Computed values

RPBE gives Cu at a Σ = 7 (0001) twist boundary in hcp Ru (one segregated atom for every 1.33 nm² of boundary) (remark: the same calculation in r2SCAN missed its lab check) a lowest segregation energy, referenced to a substitutional site in bulk Ru (negative values favour segregation) of -0.55 eV.